crystal	symmetry	case	functional	thermopower at 600 K for electron doping of 10²¹ cm⁻³ within the constant scattering time approximation [μV/K]	S (p-type, 10²¹ cm⁻³, 600 K, constant τ) [μV/K]
Li2ZrP2	P-3m1, no. 164	temperature: 600, doping: 21	a constant relaxation time in r2SCAN with spin-orbit coupling	-76	57
Li2ThP2	P-3m1, no. 164	temperature: 600, doping: 21	a constant relaxation time in r2SCAN with spin-orbit coupling	-126	200
Fe3Se2S4	P2_1/c, no. 14	temperature: 600, doping: 21	a constant relaxation time in r2SCAN with spin-orbit coupling	-216	181
HfS2	P6_3mc, no. 186	temperature: 600, doping: 21	a constant relaxation time in r2SCAN with spin-orbit coupling	-146	105